| compound | space group | system | lab value | method | remark | surface energy [J/m²] |
|---|---|---|---|---|---|---|
| Hf2NP | R-3m | (11-20) surface, 6.8 Å film | - | PET-OMat-S (machine-learned potential) | - | 1.61 |
| PbGeCSi | P3m1 | (11-20) surface, 5.7 Å film | - | DFT (PBEsol) | - | 0.93 |
| trigonal ordered Ga0.5Al0.5Sb(11-20) | P3m1 | t_film = 8.8 Å | - | r²SCAN+rVV10 | doubtful: it includes the strain energy of another functional's geometry | 0.64 |
| alpha-tantalum(110) | - | t_film = 21.1 Å | Ta (Im-3m): mean surface energy = 2.5 J/m² (solid-vapor, at the melting point) | MACE-MPA-0 (machine-learned potential) | - | 2.21 |
| chalcopyrite copper indium diselenide(110) | I-42d | t_film = 6.2 Å | - | PBE+D3 | doubtful: it includes the strain energy of another functional's geometry | 0.55 |
| IrCu | P4/mmm | (110) surface, 15.0 Å film | - | MACE-MPA-0 (machine-learned potential) | - | 1.90 |
| orthorhombic cadmium antimonide(001) | Pbca | t_film = 8.5 Å | - | revPBE | doubtful: it includes the strain energy of another functional's geometry | 0.18 |
| orthorhombic TiPdSi2(010) | Pmc2_1 | t_film = 9.5 Å | - | DFT (PBEsol) | - | 1.55 |
| trigonal SrMg2FeH8(10-10) | P-3m1 | t_film = 3.9 Å | - | DFT (PBEsol) | doubtful | 0.65 |
| RuIr | P-6m2 | (11-20) surface, 9.5 Å film | - | DFT-LDA | doubtful: it includes the strain energy of another functional's geometry | 3.92 |
| Ti3O5 | Cmcm | (001) surface, 14.6 Å film | - | SevenNet-0 (machine-learned potential) | - | 0.94 |
| CuPt-ordered In0.5Ga0.5Sb(11-20) | - | t_film = 11.4 Å | - | PBE+D3 | doubtful: it includes the strain energy of another functional's geometry | 0.52 |
| monoclinic ordered RuGe0.5Si0.5(100) | P2_1 | t_film = 14.3 Å | - | DFT (PBE) | doubtful: it includes the strain energy of another functional's geometry | 1.71 |
| monoclinic MgCu2TiO4(010) | C2/m | t_film = 6.1 Å | - | MACE-MPA-0 (machine-learned potential) | - | 0.75 |
| trigonal Hf2CN(10-10) | P-3m1 | t_film = 11.0 Å | - | PET-MAD-S 1.6 (machine-learned potential) | - | 2.85 |
| hexagonal Mn2SbBi(11-20) | P-6m2 | t_film = 4.2 Å | - | PW91 | doubtful: it includes the strain energy of another functional's geometry | 0.64 |
| orthorhombic ordered In0.5Ga0.5As(100) | Pmn2_1 | t_film = 4.2 Å | - | PET-OMat-S (machine-learned potential) | - | 0.39 |
| zinc-blende gallium nitride(110) | - | t_film = 9.7 Å | - | PET-OMat-S (machine-learned potential) | - | 1.74 |
| rhombohedral SnPbGe2(11-20) | R3m | t_film = 8.9 Å | - | DFT-LDA | - | 0.84 |
| orthorhombic FeNi2(110) | Pmmm | t_film = 8.1 Å | - | MACE-MPA-0 (machine-learned potential) | - | 2.23 |
| orthorhombic BaFe2Se3(001) | Pnma | t_film = 4.5 Å | - | DFT (PBE) | not the ground state; doubtful: it includes the strain energy of another functional's geometry | 0.38 |
| tetragonal ZrGeSb(101) | P4/nmm | t_film = 10.4 Å | - | DFT-LDA | - | 1.43 |
| cubic aluminum(111) | Fm-3m | t_film = 16.3 Å | Al (fcc, Fm-3m): mean surface energy = 1.1 J/m² | DFT (PBEsol) | - | 1.02 |
| hexagonal HfWN2(11-20) | P-6m2 | t_film = 8.7 Å | - | r2SCAN meta-GGA | - | 2.65 |